First-principles data

When Va_Ti (q = 0) (site 2 of 2) in PtSnTi2S8 (space group #156) (simulation box of 36 atoms) is calculated with r²SCAN0, the computed largest gap near E_F is 1.940 eV and the computed highest occupied to lowest unoccupied eigenvalue gap is 1.940 eV.